{"formula": "Fe₃Pt", "sg": "P4/mmm, No. 123", "xc": "PBEsol", "D_calc [g/cm3]": 12.17, "avg. NN distance r_NN [angstrom]": 2.482, "lattice parameter a [angstrom]": 2.871, "lattice constant c [angstrom]": 6.002, "mean distance between the platinum site and the 8 closest atoms [angstrom]": 2.617}
{"formula": "Ga₆AlYN₈", "sg": "C2/m, No. 12", "xc": "r2SCAN", "D_calc [g/cm3]": 6.694, "avg. NN distance r_NN [angstrom]": 2.041, "lattice parameter a [angstrom]": 9.444, "lattice constant b [angstrom]": 4.444, "lattice constant c [angstrom]": 8.560, "conventional unit-cell parameter β [°]": 116.8}
{"formula": "rock-salt SrO", "experiment": "density 5.1 g/cm³ (rock-salt), a = 5.14 Å", "xc": "PBEsol", "D_calc [g/cm3]": 5.119, "avg. NN distance r_NN [angstrom]": 2.562, "lattice parameter a [angstrom]": 5.123, "minimum distance from Sr to any other atom [angstrom]": 2.562}
{"formula": "Mn₂PBr", "sg": "Cm, No. 8", "xc": "PBE", "D_calc [g/cm3]": 4.590, "avg. NN distance r_NN [angstrom]": 2.399, "lattice parameter a [angstrom]": 6.803, "lattice constant b [angstrom]": 3.629, "lattice constant c [angstrom]": 6.492, "conventional unit-cell parameter β [°]": 94.72}
{"formula": "AlGa₂ScO₆", "sg": "Cm, No. 8", "xc": "PBE", "D_calc [g/cm3]": 4.514, "avg. NN distance r_NN [angstrom]": 1.865, "lattice parameter a [angstrom]": 12.66, "lattice constant b [angstrom]": 3.108, "lattice constant c [angstrom]": 5.897, "conventional unit-cell parameter β [°]": 103.0}
{"formula": "HgGa", "sg": "P2₁3, No. 198", "xc": "PBE", "D_calc [g/cm3]": 9.651, "avg. NN distance r_NN [angstrom]": 2.975, "lattice parameter a [angstrom]": 5.709, "mean distance between the gallium site and the 7 closest atoms [angstrom]": 3.052}
{"formula": "ordered SnTe₁.₅S₀.₅", "sg": "R-3m, No. 166", "xc": "r2SCAN", "D_calc [g/cm3]": 5.717, "avg. NN distance r_NN [angstrom]": 2.821, "lattice parameter a [angstrom]": 7.963, "lattice constant c [angstrom]": 20.70, "mean distance between the tellurium site and the 3 closest atoms [angstrom]": 2.949}
{"formula": "CuAu-I ordered In₀.₅Ga₀.₅As", "sg": "P-4m2, No. 115", "xc": "PBEsol", "D_calc [g/cm3]": 5.469, "avg. NN distance r_NN [angstrom]": 2.513, "lattice parameter a [angstrom]": 4.146, "lattice constant c [angstrom]": 5.906, "mean distance between the arsenic site and the 4 closest atoms [angstrom]": 2.547}